First-principles data

Compound	Space group	Case	Theory	Result	expt.
ordered W0.5Mo0.5N	No. 164	+1% uniaxial strain parallel to [0001]	DFT (PBE)	lattice parameter a 2.850 Å; c-axis length 5.809 Å; mass density 12.51 g/cm^3; mean distance to the closest neighbouring atom 2.192 Å; shortest Mo–neighbor distance in the first coordination shell 2.200 Å; longest Mo bond length in the first coordination shell 2.200 Å	-
Bi2RuFeO6	No. 12	-	DFT (PBE)	lattice parameter a 5.826 Å; unit cell dimension b 5.413 Å; c-axis length 8.126 Å; mass density 8.694 g/cm^3; mean distance to the closest neighbouring atom 2.037 Å; angle β between the conventional lattice vectors a and c 90.29 °	-
MnFeGe	No. 194	-	DFT (PBEsol)	lattice parameter a 4.054 Å; c-axis length 4.970 Å; mass density 8.610 g/cm^3; mean distance to the closest neighbouring atom 2.389 Å; shortest Mn–neighbor distance in the first coordination shell 2.485 Å; longest Mn bond length in the first coordination shell 2.650 Å	a = 4.104, c = 5.224 Å (Ni2In type)
CdZnSnO4	No. 26	-	DFT (PBE)	lattice parameter a 3.293 Å; unit cell dimension b 5.291 Å; c-axis length 10.82 Å; mass density 6.350 g/cm^3; mean distance to the closest neighbouring atom 2.029 Å; shortest Cd–neighbor distance in the first coordination shell 2.206 Å	-
Li2Ag4ZnPb	No. 166	-	DFT (PBE)	lattice parameter a 4.625 Å; c-axis length 23.28 Å; mass density 8.293 g/cm^3; mean distance to the closest neighbouring atom 2.734 Å; shortest Zn–neighbor distance in the first coordination shell 2.639 Å; longest Zn bond length in the first coordination shell 2.785 Å	-
Ta3Mo3N4	No. 99	-	DFT (PBE)	lattice parameter a 3.045 Å; c-axis length 12.66 Å; mass density 12.54 g/cm^3; mean distance to the closest neighbouring atom 2.179 Å; shortest Ta–neighbor distance in the first coordination shell 2.179 Å; longest Ta bond length in the first coordination shell 2.284 Å	-
Sc2LuAlO6	P-6m2	+1.5% uniaxial strain along [0001]	DFT (PBEsol)	lattice parameter a 3.410 Å; c-axis length 11.91 Å; mass density 5.370 g/cm^3; mean distance to the closest neighbouring atom 2.011 Å; shortest Al–neighbor distance in the first coordination shell 1.822 Å; longest Al bond length in the first coordination shell 1.969 Å	-
cubic trivanadium silicide	-	-	r2SCAN meta-GGA	lattice parameter a 4.678 Å; mass density 5.870 g/cm^3; mean distance to the closest neighbouring atom 2.408 Å	a = 4.712 Å, density 5.7 g/cm³ (A15)